At the EAM (force field) level, NiCu2 (space group Cmcm) shows an incompressibility of 133 GPa.

At the r2SCAN level, tetragonal Ru4Ni5 (space group #139) shows an incompressibility of 266 GPa.

According to PET-OMat-S (machine-learned potential), monoclinic Ga5Al3N6As2 (space group #8) has an incompressibility of 128 GPa.

According to PBEsol, trigonal Ga6NP4As (space group #156) has an incompressibility of 87 GPa.

According to r2SCAN, BaMn2Al2 (space group I4/mmm) has an incompressibility of 44 GPa.

At the PBEsol level, orthorhombic LiSnNO (space group #59) (using the LiTiNO cell parameters) shows an incompressibility of 239 GPa.

At the HSE12 level, cubic ScAgZnAl (space group #216) (using the ScCuZnAl cell parameters) shows an incompressibility of 142 GPa.

According to PET-OMat-S (machine-learned potential), orthorhombic CoPt6Pd5 (space group #65) has an incompressibility of 202 GPa.

At the MACE-MPA-0 (machine-learned potential) level, BaBiO3 (space group Pm-3m) shows an incompressibility of 113 GPa. Experimentally, BaBiO3 (C2/m) has a bulk modulus of 157 GPa (high-pressure X-ray diffraction).

At the PBEsol level, Nb3TaMo4 (space group P4/mmm) shows an incompressibility of 236 GPa.

At the PET-OMat-S (machine-learned potential) level, CdGa2S2Se2 (space group P1) shows an incompressibility of 34 GPa.

According to r2SCAN, rhombohedral MgSnCl6 (space group #148) has an incompressibility of 30 GPa.

According to PBEsol, orthorhombic Sn2PbCdS4 (space group #65) has an incompressibility of 65 GPa.

According to PET-OMat-S (machine-learned potential), hexagonal Mn4SnC2As (space group #187) (remark: not the ground state) has an incompressibility of 173 GPa.

According to PET-OMat-S (machine-learned potential), TaCu2 (space group Immm) (remark: doubtful: it relaxed to a cell whose proportions differ from the given one's by over 8%) has an incompressibility of 165 GPa.

According to r2SCAN, CuGaCl4 (space group I-4) has an incompressibility of 10 GPa.